Benchmark for Cs2MnF4 (I4/mmm)

Lattice constant c: calculated: r2SCAN 14.65 Å; HSE06 14.8 Å | expt.: 14.63 Å (tetragonal, high-temperature form, X-ray powder diffraction)
Lattice constant a: calculated: r2SCAN 4.336 Å; HSE06 4.367 Å | expt.: 4.31 Å (tetragonal, high-temperature form, X-ray powder diffraction)